Simulation summary

When the hafnium adatom on graphene is calculated with r2SCAN+rVV10 (remark: functionals disagree on its spin), the adatom–C bond length (shortest) at the most stable site is 2.43 Å, the vertical distance above the outermost atom of the clean surface, at the minimum-energy site is 1.95 Å, the Bader partial charge at the energetically preferred site is 0.91 e and the abs(ms) of the adatom from Hirshfeld partitioning, lowest-energy adsorption site is 2.33 μB.